Simulation summary

1. an O vacancy in amorphous InGaZnO4, 168-atom sample no. 8: r2SCAN (remark: a learned potential made the glass; not checked against measurements; corrected for the glass's own relaxation; a lower path may be missing) percolation barrier for migration, referenced to the deepest site, charge +2 1.41 eV